Calculated properties

When the reaction In-O + HF → In-F + H-O of one molecule with one In-O bond in a-InGaZnO4 (at one 2.15 Å bond picked as typical, with the attacked In bonded to 5 O, and the leaving O to 1 Ga, 1 Zn and 2 In at angles of 105°, 106° and 120° to the bond) is calculated with PBE0-D3(BJ) on r2SCAN+rVV10 geometries (remark: a learned potential made the glass), the calculated Γ-point band gap of the cell before the molecule is introduced is 3.24 eV. We ran PBE0-D3(BJ) on r2SCAN+rVV10 geometries on the reaction Zn-O + HCl → Zn-Cl + H-O of one molecule with one Zn-O bond in a-Zn2SiO4 (at one 2.04 Å bond picked for a low transition state, with the attacked Zn bonded to 5 O, and the leaving O to 1 Si and 2 Zn at angles of 104° and 125° to the bond) (remark: a learned potential made the glass) and found that its calculated Γ-point band gap of the cell before the molecule is introduced is 4.85 eV. When the reaction Al-O + HF → Al-F + H-O of one molecule with one Al-O bond in a-MgAl2O4 (at one 1.77 Å bond picked as typical, with the attacked Al bonded to 4 O, and the leaving O to 1 Al and 3 Mg at angles of 104°, 115° and 128° to the bond) is calculated with PBE0-D3(BJ) on r2SCAN+rVV10 geometries (remark: a learned potential made the glass), the calculated Γ-point band gap of the cell before the molecule is introduced is 6.06 eV. We ran r2SCAN+rVV10 on the reaction Zn-O + H2 → Zn-H + H-O of one molecule with one Zn-O bond in a-ZnSnO3 (at one 2.07 Å bond picked as typical, with the attacked Zn bonded to 4 O, and the leaving O to 3 Zn and 1 Sn at angles of 80°, 109° and 125° to the bond) (remark: a learned potential made the glass; reducing the cations instead may be far more favourable; a higher saddle may lie on the way) and found that its calculated transition-state band gap at Γ is 1.31 eV. We ran PBE0-D3(BJ) on r2SCAN+rVV10 geometries on the reaction Nb-O + CH3OH → Nb-OCH3 + H-O of one molecule with one Nb-O bond in a-Nb2O5 (at one 1.83 Å bond picked as typical, with the attacked Nb bonded to 5 O, and the leaving O to 2 Nb at an angle of 136° to the bond) (remark: a learned potential made the glass; the attacked bond doesn't fully break; the search may have missed a lower form) and found that its calculated transition-state band gap at Γ is 4.98 eV and its calculated Γ-point electronic gap of the cell in the reaction's final state is 4.92 eV. When the reaction P-O + CH3OH → P-OCH3 + H-O of one molecule with one P-O bond in B- and P-doped silica glass with B:P:Si = 3:2:14 (simulated as Si28B6P4O75) (at one 1.57 Å bond picked as typical, with the attacked P bonded to 4 O, and the leaving O to 1 P and 1 Si at an angle of 163° to the bond) is calculated with PBE0-D3(BJ) on r2SCAN+rVV10 geometries (remark: the glass is a bond-switching model), the calculated Γ-point band gap of the cell before the molecule is introduced is 7.81 eV, the calculated E_g (supercell, Γ, pre-reaction complex) is 6.43 eV and the calculated Γ-point electronic gap of the cell in the reaction's final state is 7.73 eV. When the reaction Al-O + HF → Al-F + H-O of one molecule with one Al-O bond in a-LaAlO3 (at one 1.79 Å bond picked as typical, with the attacked Al bonded to 4 O, and the leaving O to 2 Al and 1 La at angles of 93° and 126° to the bond) is calculated with PBE0-D3(BJ) on r2SCAN+rVV10 geometries (remark: a learned potential made the glass; the molecule falls apart with no barrier; the attacked bond doesn't fully break), the calculated Γ-point electronic gap of the cell in the reaction's final state is 5.99 eV. We ran PBE0-D3(BJ) on r2SCAN+rVV10 geometries on the reaction Si-H + H2S → Si-SH + H2 of one molecule with one Si-H bond in amorphous H12Si108 (a-Si:H, 10 at.% H) (at one 1.49 Å bond picked as typical, with the attacked Si bonded to 2 H and 2 Si, and the leaving H to 1 Si) (remark: a learned potential made the glass) and found that its calculated Γ-point band gap of the cell before the molecule is introduced is 2.23 eV, its calculated E_g (supercell, Γ, pre-reaction complex) is 2.22 eV, its calculated transition-state band gap at Γ is 2.23 eV and its calculated Γ-point electronic gap of the cell in the reaction's final state is 2.25 eV. When the reaction Hf-O + NH3 → Hf-NH2 + H-O of one molecule with one Hf-O bond in a-La2Hf2O7 (at one 2.03 Å bond picked for a low transition state, with the attacked Hf bonded to 6 O, and the leaving O to 1 Hf and 3 La at angles of 87°, 95° and 96° to the bond) is calculated with PBE0-D3(BJ) on r2SCAN+rVV10 geometries (remark: a learned potential made the glass), the calculated Γ-point band gap of the cell before the molecule is introduced is 6.05 eV. When the reaction Si-O + HF → Si-F + H-O of one molecule with one Si-O bond in amorphous Y2Si2O7 (at one 1.64 Å bond picked as typical, with the attacked Si bonded to 4 O, and the leaving O to 2 Si at an angle of 134° to the bond) is calculated with PBE0-D3(BJ) on r2SCAN+rVV10 geometries (remark: a learned potential made the glass), the calculated Γ-point band gap of the cell before the molecule is introduced is 6.87 eV, the calculated E_g (supercell, Γ, pre-reaction complex) is 6.88 eV and the calculated Γ-point electronic gap of the cell in the reaction's final state is 6.82 eV. When the reaction S-S + HCl → S-Cl + H-S of one molecule with one S-S bond in a-GeS2 (at one 2.06 Å bond picked as typical, with the attacked S bonded to 1 S and 1 Ge, and the leaving S to 1 S and 1 Ge at an angle of 100° to the bond) is calculated with r2SCAN+rVV10 (remark: a learned potential made the glass), the calculated Γ-point band gap of the cell before the molecule is introduced is 1.50 eV. We ran PBE0-D3(BJ) on r2SCAN+rVV10 geometries on the reaction Si-O + NH3 → Si-NH2 + H-O of one molecule with one Si-O bond in a-ZrSiO4 (at one 1.67 Å bond picked for a low transition state, with the attacked Si bonded to 4 O, and the leaving O to 1 Si and 2 Zr at angles of 98° and 105° to the bond) (remark: a learned potential made the glass; a higher saddle may lie on the way) and found that its calculated transition-state band gap at Γ is 6.08 eV. We ran PBE0-D3(BJ) on r2SCAN+rVV10 geometries on the reaction Si-O + HCl → Si-Cl + H-O of one molecule with one Si-O bond in amorphous SiOₓ with x = 1.5 (modelled as Si44O66) (at one 1.66 Å bond picked for a low transition state, with the attacked Si bonded to 2 O and 2 Si, and the leaving O to 2 Si at an angle of 145° to the bond) (remark: the glass is a bond-switching model) and found that its calculated Γ-point band gap of the cell before the molecule is introduced is 4.58 eV, its calculated E_g (supercell, Γ, pre-reaction complex) is 4.62 eV, its calculated transition-state band gap at Γ is 4.41 eV and its calculated Γ-point electronic gap of the cell in the reaction's final state is 4.68 eV. We ran PBE0-D3(BJ) on r2SCAN+rVV10 geometries on the reaction La-O + HCl → La-Cl + H-O of one molecule with one La-O bond in a-La2Si2O7 (at one 2.64 Å bond picked as typical, with the attacked La bonded to 8 O, and the leaving O to 1 Si and 3 La at angles of 94°, 98° and 113° to the bond) (remark: a learned potential made the glass) and found that its calculated Γ-point band gap of the cell before the molecule is introduced is 6.96 eV. When the reaction Si-O + H2 → Si-H + H-O of one molecule with one Si-O bond in amorphous SiO2 of ordinary density, built by bond switching (at one 1.62 Å bond picked as typical, with the attacked Si bonded to 4 O, and the leaving O to 2 Si at an angle of 127° to the bond) is calculated with PBE0-D3(BJ) on r2SCAN+rVV10 geometries (remark: the glass is a bond-switching model), the calculated Γ-point band gap of the cell before the molecule is introduced is 8.31 eV, the calculated E_g (supercell, Γ, pre-reaction complex) is 8.37 eV, the calculated transition-state band gap at Γ is 7.08 eV and the calculated Γ-point electronic gap of the cell in the reaction's final state is 7.96 eV. When the reaction Hf-O + HCl → Hf-Cl + H-O of one molecule with one Hf-O bond in a-Hf2Si2O5N2 (at one 2.24 Å bond picked for a low transition state, with the attacked Hf bonded to 3 O and 2 N, and the leaving O to 1 Si and 2 Hf at angles of 110° and 112° to the bond) is calculated with r2SCAN+rVV10 (remark: a learned potential made the glass; the molecule falls apart with no barrier; the attacked bond doesn't fully break), the calculated Γ-point electronic gap of the cell in the reaction's final state is 3.17 eV. When the reaction Al-N + CH3OH → Al-OCH3 + H-N of one molecule with one Al-N bond in a-AlN (at one 1.89 Å bond picked as typical, with the attacked Al bonded to 4 N, and the leaving N to 4 Al at angles of 100°, 121° and 122° to the bond) is calculated with PBE0-D3(BJ) on r2SCAN+rVV10 geometries (remark: a learned potential made the glass; the molecule falls apart with no barrier; the attacked bond doesn't fully break), the calculated Γ-point electronic gap of the cell in the reaction's final state is 4.52 eV. We ran r2SCAN+rVV10 on the reaction Si-O + HBr → Si-Br + H-O of one molecule with one Si-O bond in a-HfSiO4 (at one 1.62 Å bond picked as typical, with the attacked Si bonded to 4 O, and the leaving O to 2 Si at an angle of 138° to the bond) (remark: a learned potential made the glass) and found that its calculated Γ-point band gap of the cell before the molecule is introduced is 4.64 eV, its calculated E_g (supercell, Γ, pre-reaction complex) is 3.74 eV, its calculated transition-state band gap at Γ is 3.16 eV and its calculated Γ-point electronic gap of the cell in the reaction's final state is 4.24 eV.